Simulation summary

Formula & Symmetry & System & Method & Remark & Result \\
\hline
a single Co adatom on Mo(110) with Ge in a quarter of its top layer & - & - & r²SCAN+rVV10 & the added element's arrangement is assumed & exchange-reaction energy with a surface atom -0.715 eV \\
SiO$_2$(101) (α-cristobalite, 4.9 single silanols/nm²) & - & gain peak (mostly the Si-O stretch of O bonded to Si and Sn) in the infrared difference spectrum (after less before, reacting groups only, field normal to the surface, 20 cm-1 line width) of the step O-SiMe3* + Sn(NMe2)4 → O-Sn(NMe2)3* + SiMe3(NMe2) (earlier: SiMe3(NMe2) binds at O-H and loses NMe2 as HNMe2), 1.6 nm² cell & r²SCAN+rVV10 & not checked against measurements; the product may have lower forms & ΔI$_{IR}$ gained per cell (equal-height single line) 230 km/mol \\
pristine (001) facet of m-HfO$_2$ & - & O atom (bonded to Ru, and to O and Hf of the surface) of intact adsorbed RuO4, coverage 0.95 per nm² & PBEsol ΔSCF on r²SCAN+rVV10 geometries & its lab check passed, but had no case like this; the surface is metastable, as it has a lower form; a bond of the surface opens; less sure, as electrons probably drifted into a level that the hole pulls down & E$_B$(O 1s) (adsorbate-free surface E$_{vac}$ = 0, calibrated to one experimental line) 539.21 eV; oxygen 1s core-electron binding energy shift (ΔCEBE) from the same level in the substrate 3.02 eV \\
ordered Hf$_{0.5}$Zr$_{0.5}$O$_2$ & Pc & complex formed by scandium substituting for hafnium and tungsten substituting for hafnium (ScHf–WHf), an ordered alloy, in its lowest form at each charge & HSE06 & not checked against measurements & E(0/-1) - E$_{VBM}$ 3.66 eV; d(E$_T$ − E$_V$)/dp, 0/-1 level 13 meV/GPa; pressure dependence of the (0/-1) level depth below E$_C$, d(E$_C$ − E$_T$)/dP -2 meV/GPa \\
Pca2₁ Hf$_{0.5}$Zr$_{0.5}$O$_2$ with Sr on 6.25% and Ta on 12.5% of the cation sites & - & stress-free, one quasi-random Hf13Zr13Ta4Sr2O64 cell, lowest unconstrained path found for polarization reversal in 32 formula units & r²SCAN+rVV10 & - & volume per cation site (TS) 34.23 Å3; theoretical E$_{gap}$ (at the transition state) 4.03 eV \\
hydroxylated hexagonal La2O3(0001), with 10.0 OH per nm² & - & C atom (in CH3Al; bonded to 3 H and Al) of the adsorbed product of the step O-H* + O-AlMe2* → (O)2AlMe* + CH4 (earlier: AlMe3 monomer binds at O-H and loses Me as CH4), coverage 0.83 per nm² & r²SCAN on r²SCAN+rVV10 geometries & one of several forms of this termination; the surface is metastable, as it has a lower form; the product may have lower forms; a little less sure, as it converged slowly & final-state partial charge on C from Bader analysis, including the charge of the core hole -1.33 e; Bader electrons gained by the adsorbate upon core-hole creation (overestimates the charge transfer) 0.12 \\
amorphous InGaZnO$_4$ & - & H atom (neighbours Ga at 1.61 Å (which has 3 O), Zn at 2.16 Å (4 O), In at 2.26 Å (5 O); nearest O at 2.42 and 2.67 Å) at an O vacancy holding one H (charge 0; as H on metal; the missing O was bonded to 1 In, 2 Ga and 1 Zn; nearest metals Ga at 1.8 Å, Zn at 2.1 Å, In at 2.3 Å, Ga at 2.4 Å and In at 3.3 Å) & LAK on r²SCAN geometries & a learned potential made the glass; it may ionize in a larger cell; this form is never the stable one in HSE06 & s-orbital spin population in the atom's PAW sphere 0.002 electrons \\
galena (PbS) & - & ruthenium substituting for lead (RuPb), in the growth that favours it most, with chemical potentials relative to the elements of 0 eV for Ru and -0.23 eV for Pb & r²SCAN+rVV10 with HSE06 band edges & not checked against measurements & defect formation energy of the -3 charge state for E$_F$ at the valence band edge 5.36 eV; defect formation energy of the -4 charge state for E$_F$ at the valence band edge 6.44 eV; E$_{form}$ (E$_F$ at midgap) 2.27 eV \\
reaction RuCp2* + O* → Ru(cyclo[CCHCHCHCH])(Cp)* + OH* on Ru(0001) precovered with 10.1 O per nm² & - & 1.59 nm² cell & harmonic transition-state theory on optB88-vdW//rev-vdW-DF2 & the same calculation in rev-vdW-DF2 missed its lab check on clean surfaces' barriers; the barrier may be too high, as the path starts above the reactants' lowest state; may be too fast, as any rise to the separated fragments isn't counted & log10 of the forward rate coefficient in s⁻¹ per surface site at 200 °C, for unit coverages of the reactants -1.0; log10 of the forward rate coefficient in s⁻¹ per surface site at 300 °C, for unit coverages of the reactants 1.3; log10 of the forward rate coefficient in s⁻¹ per surface site at 400 °C, for unit coverages of the reactants 3.0 \\
amorphous indium-zinc oxide (5:1 In:Zn) & - & O atom (bonded to 4 In; 3.59 Å from the defect) at an O vacancy holding two H (charge +2; as one H on metal and a hydroxyl; the missing O was bonded to 3 In; nearest metals In at 1.9 Å, In at 2.2 Å, In at 2.7 Å, In at 3.1 Å and In at 3.3 Å) & HSE06 on r²SCAN geometries & such values missed their lab check; a learned potential made the glass & C_Q(¹⁷O) 3.41 MHz \\
isolated Ir adatom at the A-type step (square microfacet) of Ni(111) & - & - & transition-state theory on r²SCAN+rVV10 with RPBE's prefactor & this method missed its lab check on barriers & jump rate per path over the step edge to the lower terrace at 25 °C 0.0021 s⁻¹; jump rate per path over the step edge to the lower terrace at 100 °C 2.1 s⁻¹; jump rate per path over the step edge to the lower terrace at 250 °C 5500 s⁻¹; jump rate per path over the step edge to the lower terrace at 400 °C 430000 s⁻¹ \\
metal-insulator-metal stack of monoclinic (010) HfO$_2$ with (001) TiN electrodes & - & O atom (bonded to 1 Mg at 2.05 Å and 3 Hf at 2.11 to 2.19 Å; bonded to the added Mg; 4.3 Å into the monoclinic HfO2(010) from the electrode's outer plane) at Mg on Hf's site (3.2 Å into the monoclinic HfO2(010) from the electrode's outer plane) in a stack & PBEsol ΔSCF on r²SCAN geometries & atoms' shifts narrowly missed their lab check; one small model of the interface; the stack has a lower, rebuilt form; the shift's zero is unsure by a few tenths of an eV & binding-energy shift of the O 1s photoelectron line from its mean position in defect-free m-HfO$_2$(010) at 3–5.5 Å from the metal 0.03 eV; frozen-orbital (initial-state) contribution to the O 1s BE shift relative to the mean line of defect-free monoclinic HfO$_2$(010) at 3–5.5 Å from the metal -0.24 eV; core-hole screening contribution to the O 1s BE shift, referenced to the average over sites 3–5.5 Å from the metal in defect-free m-HfO$_2$(010) 0.27 eV \\
GaN(0001) with NH$_3$ adsorbed on a quarter of the first-layer Ga atoms and NH$_2$ on all the others & - & O atom (in CHO2, which has no bond to the surface; bonded to C; accepting 2 H bonds from N; one of 2 alike) of reacted HCOOH (split into CHO2 (with no bond to the surface) and H (on N)), coverage 0.95 per nm² & HSE06 ΔSCF on r²SCAN+rVV10 geometries & its lab check passed, but had no case like this; the slab has an unscreened polarization field; the slab's own field lowers the top's lines by roughly 0.2 eV against the substrate's; other products may be lower & E$_B$(O 1s) (adsorbate-free surface E$_{vac}$ = 0, calibrated to one experimental line) 534.74 eV \\
amorphous Ga-Zn oxide (Ga:Zn = 2:1) & - & O atom (bonded to 2 Ga and 1 Zn; 2.64 Å from the defect) at an O vacancy (charge +2; the missing O was bonded to 3 Ga and 1 Zn; nearest metals Ga at 2.4 Å, Ga at 2.4 Å, Ga at 2.5 Å, Zn at 2.7 Å and Zn at 3.0 Å) & r²SCAN & such values missed their lab check; a learned potential made the glass; includes a lasting rearrangement of the glass & C_Q(¹⁷O) 6.29 MHz; EFG asymmetry parameter η 0.30 \\
subsurface interstitial O under the Pt(111) surface & - & the most weakly bound atom of an adsorbed layer of 14.8 O atoms/nm² (7 per cell), with the others left on the surface, most stable site up to 2.15 Å deep & BEEF-vdW on rescaled rev-vdW-DF2 geometries & the same calculation in rev-vdW-DF2 missed its lab check on pure metals; a host atom moved far off its site; metastable, as a structure with a displaced host atom lies lower; reference state: metastable, as a structure with a displaced host atom lies over 1 eV lower & energy relative to the O adatom -0.98 eV \\
aqueous cleavage of the Si-Si bond of SiH$_3$-SiH$_3$ (a cluster model of silicon) by water & - & 4 further explicit waters, in pure water, associative path & r²SCAN-D4/SMD//B3LYP-D4 & this method missed its lab check & largest free energy barrier at 25 °C measured from the reactants or any preceding minimum 120.4 kJ/mol; decadic logarithm of the Eyring–Polanyi rate per bond in s⁻¹ at 25 °C in neat water -8.3 \\
diamond cubic Si & - & complex formed by substitutional indium and interstitial cobalt ($\mathrm{In_{Si}}$–$\mathrm{Co_{i}}$), charge 0, spin 1, about C3v symmetry, nucleus: In with 4 Si at 2.47 to 2.59 Å and 1 Co at 2.57 Å, part of the defect, 2.57 Å from the atom with the most spin & HSE06 & the isotropic part lacks core polarization & isotropic hyperfine coupling constant a$_{iso}$ for ¹¹⁵In -1.40 MHz; anisotropic ¹¹⁵In hyperfine interaction constant b (A∥ = a + 2b) -8.18 MHz \\
bimolecular gas-phase abstraction step CH$_3$ + VCl$_4$ → CH$_3$Cl + VCl$_3$ & - & - & transition-state theory with Eckart tunneling on ωB97M-V//ωB97X-D3(BJ) & not checked against measurements & log10 per-collision reaction probability (HPL, 100 °C) -4.5; log10 per-collision reaction probability (HPL, 200 °C) -4.1; log10 per-collision reaction probability (HPL, 300 °C) -3.9; log10 per-collision reaction probability (HPL, 400 °C) -3.7 \\
theta-Al$_2$O$_3$ & - & complex formed by silicon substituting for aluminum and silicon substituting for aluminum (SiAl–SiAl), in its lowest form at each charge & r²SCAN & not checked against measurements & relaxation volume in charge state 0 -1.6 Å3; formation energy sensitivity to equibiaxial tensile strain in the (001) plane for the defect with charge 0, ∂E$_{form}$/∂ε 81 meV/%; strain coefficient of the formation energy for uniaxial stress along [100], tension positive, charge state q = 0 -78 meV/% \\
layered hexagonal (held flat) ZnO with Cd on 8.33% of the cation sites & - & clamped to the wurtzite phase's (0001) plane at +2% biaxial strain, one quasi-random Zn44Cd4O48 cell & r²SCAN+rVV10 & - & Zn effective coordination number 3.5; average bond length l$_{av}$ of Zn 1.929 Å; Cd effective coordination number 4.3; average bond length l$_{av}$ of Cd 2.159 Å; O effective coordination number 3.4; average bond length l$_{av}$ of O 1.939 Å \\
bare Rh(111) & - & surface Rh atom (bonded to H and 9 Rh; level with the adsorbate-free surface's top heavy atom; one of 2 alike) beside the adsorbed product of the step NH3 → NH2* + H* (NH3 dissociates at a bond to H), coverage 1.01 per nm² & r²SCAN ΔSCF on r²SCAN+rVV10 geometries & the product may have lower forms & Rh 3d5/2 binding energy (referenced to the Fermi level, calibrated to one measured line) 306.77 eV; rhodium 3d5/2 core-electron binding energy shift (ΔCEBE) from the same level in the substrate -0.45 eV; initial-state part of BE(Rh 3d5/2) − BE(substrate Rh 3d5/2) -0.49 eV; relaxation contribution to the Rh 3d5/2 chemical shift with respect to the substrate peak 0.04 eV \\
amorphous indium-gallium oxide (3:1 In:Ga) & - & O atom (bonded to 4 In; 2.27 Å from the defect) at an O vacancy (charge +2; the missing O was bonded to 3 In and 1 Ga; nearest metals In at 1.9 Å, In at 2.2 Å, Ga at 2.4 Å, In at 2.6 Å and In at 3.3 Å) & r²SCAN & such values missed their lab check; a learned potential made the glass & C_Q(¹⁷O) 4.47 MHz; EFG asymmetry parameter η 0.55 \\
a single Ir adatom at a B step (with a triangular microfacet) of Zr(0001) & - & - & transition-state theory on RPBE with PBEsol's prefactor & the same calculation in r2SCAN+rVV10 missed its lab check on barriers; the program warned about an electronic state; the slab's magnetism may be an artefact & jump rate per path over the step edge to the lower terrace at 25 °C 1.2e-18 s⁻¹; jump rate per path over the step edge to the lower terrace at 100 °C 1.5e-12 s⁻¹; jump rate per path over the step edge to the lower terrace at 250 °C 1.3e-05 s⁻¹; jump rate per path over the step edge to the lower terrace at 400 °C 0.088 s⁻¹ \\
4H-SiC & - & complex formed by gallium substituting for silicon and sulfur substituting for carbon (GaSi–SC), in its lowest form at each charge & DD-r²SCAN & not checked against measurements & relaxation volume at charge +1, Fermi level at the top of the valence band 13.1 Å3; Ω$_{rel}$ for q = +1 with E$_F$ at the conduction-band minimum 13.5 Å3; slope of defect formation energy vs. (001) biaxial tensile strain, charge state +1, Fermi level at VBM -379 meV/%; strain derivative of the defect formation energy for uniaxial stress along [100] (tensile strain positive), charge state +1, E$_F$ at the VBM, minimum over defect orientations -165 meV/%; strain coefficient of the formation energy (tension positive) for uniaxial loading along [100] with free lateral relaxation, most positive over orientations, charge +1, Fermi level at E$_V$ -144 meV/% \\
AlH(CH$_3$)* → Al(CH$_3$)* + H* on the Al-terminated Ni$_2$Al$_3$(10$\bar{1}$1) surface & - & - & RPBE//rev-vdW-DF2 & this method puts whole depositions too far uphill & ΔE$_{rxn}$ (species adsorbed separately) -0.13 eV \\
h-BN & - & complex formed by silicon substituting for boron and a nitrogen vacancy (SiB–VN), at the measured lattice, charge +1, spin 1/2, about C2 symmetry, nucleus: N with 2 B at 1.44 to 1.47 Å and 1 Si at 1.71 Å, 2.83 Å from the atom with the most spin, mean of 2 alike & HSE06 & - & ¹⁴N isotropic hyperfine coupling constant 5.86 MHz; ¹⁴N anisotropic hyperfine constant b (A∥ = a + 2b) 1.51 MHz; C$_Q$(¹⁴N) 0.64 MHz; EFG asymmetry parameter η 0.42; spin density integrated over the atom's Voronoi cell 0.023 electrons; s-orbital spin population in the atom's PAW sphere 0.002 electrons \\
tetragonal HfSiO$_4$ & I4$_1$/amd & interstitial manganese ($\mathrm{Mn_{i}}$), with the pure elements as reservoirs & HSE06 & a lower state may be missing; a hybrid suits this metal reservoir poorly; not checked against measurements & defect formation energy of the 0 charge state for E$_F$ at the valence band edge 5.48 eV; defect formation energy of the -1 charge state for E$_F$ at the valence band edge 11.63 eV; defect formation energy of the -2 charge state for E$_F$ at the valence band edge 17.88 eV; defect formation energy of the -3 charge state for E$_F$ at the valence band edge 24.27 eV \\
W(110)/a-SiO$_2$/W(110) stack with 1.8 extra O atoms per nm² & - & W atom (bonded to 1 O at 2.16 Å and 8 W at 2.63 to 3.20 Å; 3.2 Å from the defect's centre; in the electrode's outer plane) at a W vacancy (in the electrode's outer plane) in a stack & r²SCAN ΔSCF & atoms' shifts narrowly missed their lab check; one small model of the interface; the stack has a lower, rebuilt form & W 4f core-level shift relative to the same atom in the defect-free structure -0.16 eV \\
OH-containing amorphous SiO$_2$ (OH/Si molar ratio 1/6, cell composition Si$_{36}$O$_{75}$H$_6$) & - & reaction Si-O + CH3OH → Si-OCH3 + H-O of one molecule with one Si-O bond, lowest found in a search over such bonds & r²SCAN on r²SCAN+rVV10 geometries & barely checked against measurements; the glass is a bond-switching model; probably about 0.2 eV too low, to judge by coupled cluster on molecules & E$_{TS}$ (vs. free gas + empty glass) 0.45 eV \\
the gas-phase dissociation CoCp(py) → CoCp + pyridine & - & py: pyridine & PBE0-D3(BJ)//ωB97X-D3(BJ) & not checked against measurements & BDE(0 K) 1.50 eV \\
tetragonal TiBaO$_3$ & P4mm & cleavage along the (110) plane, tetragonal perovskite structure, a cut that shares one atomic plane's atoms between the two sides, with O outermost on both sides & r²SCAN & in r2SCAN the structure is unstable, or nearly so, even before it's strained; this cut was chosen for its relaxed work, and a flat one may break fewer bonds; on a k-mesh that may miss the band edges & theoretical E$_g$ with the two halves rigidly pulled apart by 1.05 Å 1.62 eV; theoretical E$_g$ with the two halves rigidly pulled apart by 1.4 Å 1.57 eV; theoretical E$_g$ with the two halves rigidly pulled apart by 1.9 Å 1.40 eV; theoretical E$_g$ with the two halves rigidly pulled apart by 2.6 Å 1.31 eV; theoretical E$_g$ with the two halves rigidly pulled apart by 3.6 Å 1.27 eV \\
complex of one oxygen vacancy and 2 fluorine atoms near the a-La$_2$O$_3$/a-SiO$_2$ interface & - & 0.5 Å into the amorphous La2O3 from interface 1 & HSE06 & one site in one model; a metastable level; this method missed its lab check & defect level (-1/-2) above E$_V$ of a-La$_2$O$_3$ 2.49 eV \\